## Pb$_{2}$CdSnS$_{4}$ (space group Pmm2), point defect V$_\text{S}$ (q = 0) (site 2 of 4), 32-atom simulation cell, with respect to the elemental phases
r2SCAN+rVV10+SOC results
remark: doubtful: it includes the strain energy of another functional's geometry
E$_{f}$: 2.6 eV

## PdAg$_{15}$ (space group P$\bar{6}$m2), point defect Pd$_\text{i}$ (q = 0), 32-atom supercell, Ag-rich conditions
MACE-MPA-0 (machine-learned potential) results
E$_{f}$: 3.3 eV

## YSc$_{3}$C$_{2}$S$_{2}$ (space group P3m1), point defect C$_\text{S}$ (q = 0) (next to 3 Sc and 3 Y), 32-atom simulation cell, with respect to the elemental phases
r2SCAN+rVV10 results
E$_{f}$: 6.6 eV

## Cd$_{3}$Zn$_{4}$Se$_{7}$ (space group R3), point defect V$_\text{Se}$ (q = 0) (next to 2 Cd and 2 Zn), 28-atom simulation cell, with respect to the elemental phases
GGA-PBEsol results
E$_{f}$: 2.8 eV